Computed values

Compound; System; Theory; Remark; b(¹⁸⁹Os) (with A∥ = a + 2b) [MHz]
wurtzite OZn; osmium dopant on a zinc site (OsZn), charge +3, spin 1/2, about Cs symmetry, nucleus: Os with 5 O at 1.79 to 2.07 Å, part of the defect and with the most spin; r²SCAN on HSE06 geometries; "transition-metal guests' couplings missed their lab check; the orbital term is left out, and may be large; the isotropic part lacks core polarization; in a test radical the isotropic part was over 25% off the all-electron value"; -69.4